First-principles data

* a-InGaZnO4 at a low density of 5.53 g/cm³, Ga atom (neighbours O at 1.80, 1.82 and 1.86 Å; H at 1.69 Å; nearest metal Ga at 3.15 Å; 1.69 Å from the defect) at an O vacancy holding one H (charge -1; as H on metal; the missing O was bonded to 3 In and 1 Ga; nearest metals Zn at 1.4 Å, In at 1.8 Å, In at 2.3 Å, Ga at 3.0 Å and Ga at 3.5 Å): r2SCAN (remark: not checked against measurements; a learned potential made the glass; metals trap two of the electrons, and in HSE06 such forms are almost never as stable as charge +1; includes a lasting rearrangement of the glass; without the cell's charged background, about 0.2 eV higher per unit of positive charge; with the core hole its sign may differ) Ga 1s BE shift (initial state only) vs. mean Ga BE of the defect-free film 0.26 eV, initial-state chemical shift of the Ga 1s XPS binding energy from the same atom's defect-free value 0.52 eV
* NH3 adsorbed on Si-terminated C54-TiSi2(111): RPBE//rev-vdW-DF2 (remark: the same calculation in rev-vdW-DF2 missed its lab check) adsorbate binding energy (negative = attractive) -0.23 eV
* the gas-phase oxidative addition RhCp(CO) + H2O → RhHCp(OH)(CO): ωB97M-V//ωB97X-D3(BJ) (remark: this method missed its lab check on transition metals' reaction enthalpies) Δ_rH(298 K) -39.0 kJ/mol, Δ_rG(100 °C, 1 bar) 17.7 kJ/mol, Δ_rG(200 °C, 1 bar) 33.0 kJ/mol, Δ_rG(300 °C, 1 bar) 48.1 kJ/mol, Δ_rG(400 °C, 1 bar) 63.1 kJ/mol
* gaseous HfCl3(OiPr), name: trichloro(isopropoxo)hafnium: binary-encounter-Bethe (BEB) theory on Hartree-Fock orbitals with an ωB97M-V threshold (remark: not checked against measurements; Hartree-Fock's electronic state may differ from DFT's) total electron-impact ionization cross section Q_ion(12 eV) 0.337 Å², total electron-impact ionization cross section Q_ion(15 eV) 2.16 Å², total electron-impact ionization cross section Q_ion(20 eV) 7.25 Å², total electron-impact ionization cross section Q_ion(30 eV) 14.3 Å², total electron-impact ionization cross section Q_ion(50 eV) 20.3 Å², total electron-impact ionization cross section Q_ion(70 eV) 21.7 Å²
* RuSi(110) (CsCl structure type) with a single F atom adsorbed per surface supercell, 96 Å² surface cell: r²SCAN + Boltzmann transport (remark: this method missed its lab check on pure metals; a wider cell would probably scatter more) fraction of drift momentum lost in surface scattering, 1 - p (0 if specular) 0.357, surface-scattering contribution to the resistivity–thickness product per surface, thick-film limit, averaged over current directions 11.72 μΩ cm nm, thickness-normalised excess resistivity Δρ·d for one surface of a thick film, current in the [001] direction 7.30 μΩ cm nm, thickness-normalised excess resistivity Δρ·d for one surface of a thick film, current in the [1-10] direction 16.32 μΩ cm nm, diffuse scattering cross section per defect 8.1 Å², rise in ρd above the clean-surface value, normalised to one defect per nm² 2.64 μΩ cm nm
* gaseous CrH2⁻, sextet, anion of: chromium dihydride: ωB97X-D3(BJ) ω_1 (harmonic, 4 modes in ascending order) 383 cm^-1, ω_2 (harmonic, 4 modes in ascending order) 383 cm^-1, ω_3 (harmonic, 4 modes in ascending order) 1150 cm^-1, ω_4 (harmonic, 4 modes in ascending order) 1254 cm^-1
* rhombohedral YOF (R-3m), Si on Y's site, with the pure elements as reservoirs: r²SCAN with HSE06 band edges (remark: not checked against measurements) midgap formation energy 3.71 eV, favored charge state for the Fermi level at the gap center 1 e
* In-Ga-Zn oxide (amorphous, 10:1:1 metal atomic ratio), O atom (bonded to 3 In and 1 Zn at 1.99 to 2.63 Å), defect-free, quenched sample 4: HSE06 on r²SCAN geometries (remark: such values missed their lab check; a learned potential made the glass) ¹⁷O quadrupole coupling C_Q (eQV_zz/h) 3.68 MHz